First-principles data

We ran r2SCAN on orthorhombic ordered AgSn0.5Ge0.5S2 (space group #31) and found that its Frohlich mass (hole) is 0.71 m_e and its Frohlich mass (electron) is 0.72 m_e.
We ran r2SCAN on tetragonal Pt2PdIn (space group #123) and found that its root mean square Fermi speed is 0.42 ×10⁶ m/s, its coupling weighted logarithmic mean phonon energy is 10 meV, its coupling weighted root mean square phonon energy is 12 meV, its lambda times mean square phonon energy is 52 meV², its phonon energy below which half of lambda lies is 10 meV and its highest phonon energy is 24 meV.
When orthorhombic Na3La2(BO3)3 (space group #38) is calculated with r2SCAN, the highest polar longitudinal frequency is 1381 cm-1.
We ran r2SCAN on monoclinic ordered Sr0.25Ca0.75HfO3 (space group #6) and found that its elastic constant (C44) is 101 GPa, its elastic constant (C55) is 108 GPa, its elastic constant (C66) is 90.8 GPa, its elastic constant (C15) is 4.7 GPa, its elastic constant (C25) is 0.7 GPa and its elastic constant (C35) is 2.9 GPa.